| compound | symmetry | case | theory | ΔM<sub>tot</sub> per vacancy [μ_B] |
|---|---|---|---|---|
| cubic double perovskite strontium aluminum niobate | - | neutral V<sub>O</sub> | r²SCAN | 0.00 |
| Ac8 As8 O25 | Pm, no. 6 | neutral V<sub>O</sub> | r²SCAN | 0.00 |
| BaSnAs2O6 | R-3m | neutral O vacancy | r²SCAN | 0.00 |
| Fe2 O5 Sr3 | Immm, no. 71 | neutral V<sub>O</sub> | r2SCAN+U | 0.00 |
| Hf2 Ni1 S6 | P-3m1, no. 164 | neutral V<sub>S</sub> | r2SCAN+rVV10 | 2 |
| Ba2BiMgO6 | Fm-3m | neutral O vacancy | r²SCAN | -2.1 |
| sodium disilicate (Na<sub>2</sub>Si<sub>2</sub>O<sub>5</sub>) | P2<sub>1</sub>/c, no. 14 | neutral V<sub>Si</sub> | r²SCAN | 0.00 |
| As1 B1 O12 Si4 | P1, no. 1 | neutral V<sub>O</sub> | r²SCAN | 0.00 |
| O3-type sodium ferrite | - | neutral V<sub>O</sub> | r2SCAN+U | 2 |
| LiAlO2 | I41/amd | neutral Al vacancy | r²SCAN | 2.98 |
| S5 Zn6 | I-4m2, no. 119 | neutral V<sub>Zn</sub> | r²SCAN | 0.00 |
| LiCuO2 | C2/m | neutral O vacancy | r²SCAN | 0.00 |
| Ac2Sn2O7 | Fd-3m | neutral O vacancy | r²SCAN | 0.00 |
| BaCuB2O5 | C2 | neutral O vacancy | r²SCAN | -2 |
| N2 Ni1 Th1 | I4/mcm, no. 140 | neutral V<sub>N</sub> | r²SCAN | 0.00 |
| orthorhombic gadolinium molybdate | - | neutral V<sub>O</sub> | r²SCAN | 0.00 |
| copper(II) chromate (CuCrO<sub>4</sub>) | Cmcm, no. 63 | neutral V<sub>O</sub> | r2SCAN+U | 0.84 |
| CsLaCdSe3 | Cmcm | neutral Cd vacancy | r2SCAN+rVV10 | 0.00 |
| Li3SiBO5 | Pna21 | neutral Si vacancy | r²SCAN | 0.00 |
| Ba2 Co1 Nb1 O6 | I4/mmm, no. 139 | neutral V<sub>O</sub> | r²SCAN | 4 |
| rutile chromium dioxide | P4<sub>2</sub>/mnm, no. 136 | neutral V<sub>O</sub> | r2SCAN+U | 2 |
| delafossite cuprous ferrite | - | neutral V<sub>O</sub> | r2SCAN+U | 0.00 |
| Mn2 O6 Pb1 | P-31m, no. 162 | neutral V<sub>O</sub> | r2SCAN+U | 0.00 |
| N3 Ta2 | P-4m2, no. 115 | neutral V<sub>N</sub> | DFT-LDA | 0.00 |